Simulation summary

Calculations on the V_C–P_Si center in β-silicon carbide (3C polytype, charge +2, spin 1/2, about C3v symmetry, nucleus: C with 1 P at 1.82 Å and 3 Si at 1.91 Å, 1.82 Å from the atom with the most spin, mean of 3 alike) with PBEsol on HSE06 geometries yield an A_iso(¹³C) of 15.1 MHz, a b(¹³C) (where A∥ = a + 2b) of 5.49 MHz and an atomic spin population (Voronoi partitioning) of 0.052 electrons. Calculations on the C_i–S_C center in carbon (Fd-3m) (charge +1, spin 1/2, about C1 symmetry, nucleus: C with 4 C at 1.49 to 1.56 Å, 2.22 Å from the atom with the most spin) with r2SCAN on HSE06 geometries (remark: in a test radical the isotropic part was over 25% off the all-electron value) yield an A_iso(¹³C) of 36.4 MHz and a b(¹³C) (where A∥ = a + 2b) of 3.62 MHz.